DFT results

amorphous MoO3 with an OH density of 4.1 nm⁻², as a model of native Mo oxide, reaction [C2H3O2]* + MoCl5 → Cl* + [C2H3O2]MoCl4* at a full inhibitor layer of acetic acid (bound by AcOH + OH* → C2H3O2* + H2O; 4.1 per nm²), less one molecule per cell,, 1.46 nm² cell
functional: HSE06-D3(BJ)//r2SCAN+rVV10
remark: not checked against measurements; a structure isn't fully relaxed; one patch of a glass that a learned potential made; the reference layer relaxed to a lower form
reaction energy from the separated reactants to the adsorbed products: -0.72 eV

alpha-cristobalite SiO2(101) with 4.9 surface NH2 sites/nm², reaction Ru(tmm)(CO)3 → Ru(tmm)(CO)2* + CO (Ru(tmm)(CO)3 = tricarbonyl(trimethylenemethane)ruthenium), 1.63 nm² cell
functional: rev-vdW-DF2//r2SCAN+rVV10
remark: not checked against measurements; the slab has a lower form; the surface is metastable, as it has a lower form
reaction energy from the separated reactants to the adsorbed products: 0.46 eV
reaction energy including product desorption, relative to the separated reactants: 0.53 eV
E_des of the gaseous product: 0.07 eV

disordered RuO2 layer on Ru(0001), with 3.8 OH per nm² (a model of ruthenium's native oxide), reaction C2H3O2* + H2O → AcOH + OH* at a full inhibitor layer of acetic acid (bound by AcOH + OH* → C2H3O2* + H2O; 3.8 per nm²), 1.57 nm² cell
functional: RPBE//r2SCAN+rVV10
remark: r2SCAN+rVV10 missed its lab check on layers' densities and losses; its electronic state is in doubt; one patch of a glass that a learned potential made
annealed-surface reaction energy, separated reactants to separated products: 0.11 eV

amorphous HfO2 with 6.7 OH per nm², reaction C2H6ClOSi* + H* → C2H7ClOSi at a full inhibitor layer of dichlorodimethylsilane (bound by SiMe2Cl2 + H* → SiC2H6Cl* + HCl; 3.3 per nm²), 1.19 nm² cell
functional: rev-vdW-DF2//r2SCAN+rVV10
remark: r2SCAN+rVV10 missed its lab check on layers' densities and losses; one patch of a glass that a learned potential made
ΔE_rxn to the adsorbed products: 0.46 eV
E_rxn, separated final state: 1.26 eV
E_des of the gaseous product: 0.80 eV

bare Ru(0001), reaction TaCl5 → TaCl4* + Cl* at a full inhibitor layer of (dimethylamino)trimethylsilane (bound by SiMe3(NMe2) → SiC5H14N* + ½ H2; 1.9 per nm²), less one molecule per cell,, 1.57 nm² cell
functional: optB88-vdW//r2SCAN+rVV10
remark: not checked against measurements
reaction energy from the separated reactants to the adsorbed products: -3.80 eV

bare TiN(100) surface, reaction ZnEt2 → ZnEt* + Et* (ZnEt2 = diethylzinc) at a full inhibitor layer of butanethiol (bound by BuSH → C4H9S* + ½ H2; 5.6 per nm²), less one molecule per cell,, 1.78 nm² cell
functional: rev-vdW-DF2//r2SCAN+rVV10
remark: not checked against measurements; other bonds change too; the inhibitors move aside, over an unknown barrier; the reference layer relaxed to a lower form
reaction energy from the separated reactants to the adsorbed products: 0.17 eV

amorphous WO3 with 4.1 OH per nm² (a model of tungsten's native oxide), carrying the product of MoO2(acac)2 → MoO2(acac)* + acac*, reaction MoO2(acac)* + H2 → (MoO2(acac)·H2)* (with its H-H bond parted), 1.46 nm² cell
functional: r2SCAN+rVV10
remark: not checked against measurements; one patch of a glass that a learned potential made; other bonds change too; the path was followed in a higher electronic state; the precursor's own reaction is doubtful
reaction energy from the separated reactants to the adsorbed products: -0.46 eV

W(110) (clean surface), reaction C2H5S* → C2H4 + SH* at a full inhibitor layer of diethyl disulfide (bound by Et2S2 → 2 C2H5S*; 2.7 per nm²), 1.48 nm² cell
functional: RPBE//r2SCAN+rVV10
remark: r2SCAN+rVV10 missed its lab check on layers' densities and losses; the product isn't quite the equation's
ΔE_rxn to the adsorbed products: 1.65 eV
E_rxn, separated final state: 0.23 eV

(NH2 + H)/Si(100)-(2×1) (1 NH2 and 1 H per dimer, all NH2 on the same side of the row), reaction [C4H9S]* + Hf(NMe2)4 → NMe2* + [C4H9S]Hf(NMe2)3 (Hf(NMe2)4 = tetrakis(dimethylamido)hafnium) at a full inhibitor layer of butanethiol (bound by BuSH + NH2* → C4H9S* + NH3; 3.4 per nm²), less one molecule per cell,, 1.18 nm² cell
functional: HSE06-D3(BJ)//r2SCAN+rVV10
remark: not checked against measurements
reaction energy from the separated reactants to the adsorbed products: -0.87 eV

wurtzite CoO(0001) with 5.7 bridging OH per nm² (a model of cobalt's native oxide), reaction [C4H9O3P]H* + Hf(NMe2)4 → [C4H9O3P]Hf(NMe2)3* + HNMe2 (Hf(NMe2)4 = tetrakis(dimethylamido)hafnium) at a full inhibitor layer of butylphosphonic acid (bound by BuPO3H2 → PC4H10O3* + H*; 2.8 per nm²), 1.40 nm² cell
functional: HSE06-D3(BJ)//r2SCAN+rVV10
remark: not checked against measurements; a chelated product may be lower; a surface atom is drawn up, over an unknown barrier
reaction energy from the separated reactants to the adsorbed products: -2.20 eV
reaction energy including product desorption, relative to the separated reactants: -1.51 eV

bare Cu(111), reaction Ru(tmm)(CO)3 → Ru(tmm)(CO)2* + CO* (Ru(tmm)(CO)3 = tricarbonyl(trimethylenemethane)ruthenium) at a full inhibitor layer of butanoic acid (bound by nPrCOOH → C4H7O2* + ½ H2; 6.1 per nm²), 1.48 nm² cell
functional: optB88-vdW//r2SCAN+rVV10
remark: not checked against measurements; a product has no bond to the surface, and might desorb; a surface atom is drawn up, over an unknown barrier; the inhibitors move aside, over an unknown barrier
reaction energy from the separated reactants to the adsorbed products: 2.01 eV

pristine cubic TaN(100), distorted, reaction MoO2Cl2 → MoO2Cl* + Cl* at a full inhibitor layer of aniline (bound by aniline → C6H6N* + ½ H2; 3.9 per nm²), less one molecule per cell,, 1.54 nm² cell
functional: rev-vdW-DF2//r2SCAN+rVV10
remark: not checked against measurements; its electronic state is in doubt; the ideal slab's distortion is peculiar to this cell
reaction energy from the separated reactants to the adsorbed products: -5.90 eV

Mo(110) (clean surface), reaction C8H20NSi* + H2 → SiMe2(nBu)(NMe2) + H* at a full inhibitor layer of butyl(dimethylamino)dimethylsilane (bound by SiMe2(nBu)(NMe2) → SiC8H20N* + ½ H2; 2.0 per nm²), 1.54 nm² cell
functional: r2SCAN+rVV10
remark: this method missed its lab check on layers' densities and losses
reaction energy from the separated reactants to the adsorbed products: -0.59 eV
reaction energy including product desorption, relative to the separated reactants: 0.58 eV
E_des of the gaseous product: 1.18 eV

monoclinic ZrO2(-111), hydroxylated (4.5 bridging OH per nm²), reaction O-H* + Ru(tmm)(CO)3 → O-Ru(CO)3(tmm·H)* (Ru(tmm)(CO)3 = tricarbonyl(trimethylenemethane)ruthenium) at a full inhibitor layer of ethanol (bound by EtOH + OH* → C2H5O* + H2O; 4.5 per nm²), less one molecule per cell,, 1.33 nm² cell
functional: rev-vdW-DF2//r2SCAN+rVV10
remark: not checked against measurements; other bonds change too
reaction energy from the separated reactants to the adsorbed products: -0.74 eV

amorphous Al2O3 with 7.2 OH/nm², reaction O-H* + SiMe2(NMe2)2 → O-SiMe2(NMe2)* + HNMe2 (SiMe2(NMe2)2 = bis(dimethylamino)dimethylsilane), 1.11 nm² cell
functional: ωB97M-V//r2SCAN+rVV10
remark: not checked against measurements; one patch of a glass that a learned potential made; the slab has a lower form
reaction energy from the separated reactants to the adsorbed products: -1.68 eV
E_des of the gaseous product: 0.49 eV

Co(0001) (clean surface), reaction [C2H5O]* + MoCl5 → Cl* + [C2H5O]MoCl4* at a full inhibitor layer of ethanol (bound by EtOH → C2H5O* + ½ H2; 5.4 per nm²), 1.47 nm² cell
functional: optB88-vdW//r2SCAN+rVV10
remark: not checked against measurements; its electronic state is in doubt
reaction energy from the separated reactants to the adsorbed products: -1.19 eV